Formula, Space group, System, Theory, Remark, Result
Nb2MoN3, P-6m2, "C incorporated on the N sublattice (site 2 of 3), 1 out of 24", r2SCAN+SOC, -, electronic density of states near the Fermi level (within about 0.4 eV) 0.389 states/eV per atom
HfCoAl, P31m, -, r2SCAN+rVV10, -, electronic density of states near the Fermi level (within about 0.4 eV) 0.644 states/eV per atom
VNi5, Cmmm, "neutral vacancy on the vanadium sublattice, cell size N_atoms = 36", r2SCAN+rVV10, -, electronic density of states near the Fermi level (within about 0.4 eV) 1.223 states/eV per atom
Nb2C, P-3m1, "Zr substituting for Nb, 1 in 18", MS-PBEl, -, electronic density of states near the Fermi level (within about 0.4 eV) 0.493 states/eV per atom
Mo7RuN8, P3m1, -, OFR2, -, electronic density of states near the Fermi level (within about 0.4 eV) 0.374 states/eV per atom
Rh2Te, P31m, "neutral Te-on-Rh antisite (4-fold site), 27-atom cell", r²SCAN, doubtful: a label or description may not fit the structure that was computed, electronic density of states near the Fermi level (within about 0.4 eV) 0.438 states/eV per atom
TaNbW2Se8, P3m1, "vanadium incorporated on the W sublattice (site 2 of 2), 1 out of 8", optPBE-vdW, "doubtful: the cells may differ in a second way, such as a distortion that only some of them made, so their differences needn't come from the stated change", electronic density of states near the Fermi level (within about 0.4 eV) 0.472 states/eV per atom
Ni2AgTe3, P-3m1, "neutral Ag on the Ni site (next to 6 Te), cell size N_atoms = 36", TM, -, electronic density of states near the Fermi level (within about 0.4 eV) 0.343 states/eV per atom
ZrTa5Mo6, C2/m, -, r2SCAN+SOC, -, electronic density of states near the Fermi level (within about 0.4 eV) 0.900 states/eV per atom
YRhAu2, P4/mmm, "Lu incorporated on the Y sublattice, 1 out of 8", r2SCAN+SOC, -, electronic density of states near the Fermi level (within about 0.4 eV) 0.165 states/eV per atom
Zr6RhSn, Pm-3, "Cu incorporated on the Rh sublattice, 1 out of 4", HSE06, -, electronic density of states near the Fermi level (within about 0.4 eV) 0.828 states/eV per atom
HfTi2NbN4, P4mm, -, optB88-vdW, -, electronic density of states near the Fermi level (within about 0.4 eV) 0.418 states/eV per atom
Mo4Ni3, Cmmm, "Fe incorporated on the Mo sublattice (15-fold site), 1 out of 16", r²SCAN, "doubtful: the cells may be in different spin or electronic states, so their differences needn't come from the stated change", electronic density of states near the Fermi level (within about 0.4 eV) 0.953 states/eV per atom
Hf3Rh2In3, P31m, "neutral Hf-on-Rh antisite, 48-atom cell", r²SCAN, -, electronic density of states near the Fermi level (within about 0.4 eV) 0.494 states/eV per atom
K2NbSnO6, Fm-3m, "Ga incorporated on the Sn sublattice, 1 out of 4", PBEsol, -, electronic density of states near the Fermi level (within about 0.4 eV) 0.584 states/eV per atom
Co5NiGe2Si4, Pmm2, "Fe incorporated on the Ni sublattice, 1 out of 4", r²SCAN, -, electronic density of states near the Fermi level (within about 0.4 eV) 0.356 states/eV per atom; degree of spin polarisation around EF -21.08 %; total magnetization of the cell 15.69 μB; maximum atom-resolved spin moment 1.392 μB
Pt3SSe3Te2, Cm, -, HISS, -, electronic density of states near the Fermi level (within about 0.4 eV) 0.108 states/eV per atom
Ti3AuC, Pm-3m, -, r2SCAN+rVV10, -, electronic density of states near the Fermi level (within about 0.4 eV) 0.578 states/eV per atom
TiMo5PtAl, Pmm2, -, r2SCAN-L, -, electronic density of states near the Fermi level (within about 0.4 eV) 0.981 states/eV per atom
Au3Ag7In2, P3m1, "Zn substituting for Ag (site 1 of 7), 1 in 28", r²SCAN, -, electronic density of states near the Fermi level (within about 0.4 eV) 0.306 states/eV per atom
Sr2Au3Sn4Ge, C222, "Ag incorporated on the Au sublattice (5-fold site), 1 out of 9", HSE06, -, electronic density of states near the Fermi level (within about 0.4 eV) 0.297 states/eV per atom
V3W3N4, P4mm, "neutral vacancy on the vanadium sublattice (site 2 of 3), cell size N_atoms = 40", r2SCAN-L, -, electronic density of states near the Fermi level (within about 0.4 eV) 0.498 states/eV per atom
NbRuCu4, F-43m, -, AM05, -, electronic density of states near the Fermi level (within about 0.4 eV) 0.612 states/eV per atom
Nb6O, C2/m, -, HSE06, -, electronic density of states near the Fermi level (within about 0.4 eV) 0.506 states/eV per atom
Ba2ZnAgPb2, C2/m, -, r²SCAN, -, electronic density of states near the Fermi level (within about 0.4 eV) 0.668 states/eV per atom
Mg2Ga, P-62c, "Sn incorporated on the Mg sublattice (13-fold site), with 4.17% tin", HSE06, -, electronic density of states near the Fermi level (within about 0.4 eV) 0.289 states/eV per atom
ZrNb3N4, P-6m2, -, PBEsol, -, electronic density of states near the Fermi level (within about 0.4 eV) 0.263 states/eV per atom
6R-tantalum disulfide, R3m, -, HSE06+D3(BJ), -, electronic density of states near the Fermi level (within about 0.4 eV) 0.403 states/eV per atom
Ta2Pt2Se5Te3, P3m1, "P incorporated on the Se sublattice (site 5 of 5), 1 out of 20", HSE06+D3(BJ), -, electronic density of states near the Fermi level (within about 0.4 eV) 0.316 states/eV per atom
ScZrRh2, P4/mmm, -, HSE06, -, electronic density of states near the Fermi level (within about 0.4 eV) 0.569 states/eV per atom
B3NPAs, Cm, "neutral N on the As site, cell size N_atoms = 24", GFN1-xTB (tight binding), -, electronic density of states near the Fermi level (within about 0.4 eV) 0.162 states/eV per atom
RaAs3, C2/m, "Cs incorporated on the Ra sublattice, 1 out of 8", HSE06, -, electronic density of states near the Fermi level (within about 0.4 eV) 0.099 states/eV per atom